Simulation summary

| crystal | symmetry | case | theory | result |
|---|---|---|---|---|
| Co2CrGa | Fm-3m | (111) surface, ending in Cr over Co | DFT-r2SCAN | work function 3.81 eV |
| ordered MgSe0.75S0.25 | Pmn2_1 | Cr dopant on a Mg site (Cr_Mg), at (0, 0.15, 0) on Wyckoff site 2a, growth optimized to form this defect | r2SCAN+rVV10 with HSE06 band edges | formation energy with Fermi level at valence band top (charge +2) -0.79 eV; formation energy with Fermi level at valence band top (charge +1) -0.44 eV; formation energy with Fermi level at valence band top (charge 0) 0.94 eV; formation energy with Fermi level at valence band top (charge -1) 3.90 eV |
| scottyite (BaCu2Si2O7) | - | (001)-oriented surface, outermost layer 2 O, subsurface BaO2 (out of BaSi2O2), O, 2 Si (out of BaSi2O2) and 2 Cu | DFT-r2SCAN | outer atoms move out from slab middle (O) -0.65 Å |
| In3AlSb4 | I-42m | Sn on In's site, site 4d at 0 0.5 0.25 | DD-RSH-CAM | transition level above valence band (+1/0) 0.91 eV; transition level below conduction band (+1/0) 0.00 eV |